Calculations on a surface Zn atom (bonded to 4 O, and to Cl of the adsorbate; 1.0 Å below the adsorbate-free surface's top heavy atom) beside intact adsorbed BCl3 on hydroxylated wurtzite ZnO(0001) surface with 5.6 OH per nm² in bridge sites (surface coverage 0.92 nm⁻²) with r2SCAN ΔSCF on r2SCAN+rVV10 geometries (remark: its lab check passed, but had no case like this; the slab has an unscreened polarization field; the slab's own field lowers the top's lines by roughly 0.2 eV against the substrate's; its calibration, in a metal, may not carry over; at best metastable, as a reacted form is lower; a bond of the surface opens) yield a Zn 2p3/2 BE (vs. E$_{vac}$ of the adsorbate-free surface, one-point calibration to experiment) of 1024.13 eV.